First-principles data

At the r2SCAN ΔSCF level, a Ga atom (neighbours O at 1.85, 1.85 and 1.86 Å; H at 1.61 Å; nearest metal Zn at 2.81 Å; 1.61 Å from the defect) at an O vacancy holding one H (charge +1; as H on metal; the missing O was bonded to 2 Ga and 2 Zn; nearest metals Zn at 1.7 Å, Ga at 1.7 Å, Ga at 2.3 Å, Zn at 2.6 Å and Zn at 3.6 Å) in non-crystalline InGaZnO4 (remark: not checked against measurements; a learned potential made the glass; without the cell's charged background, about 0.2 eV higher per unit of positive charge) shows a ΔBE(Ga 2p) relative to the Ga mean in the defect-free film of 0.07 eV.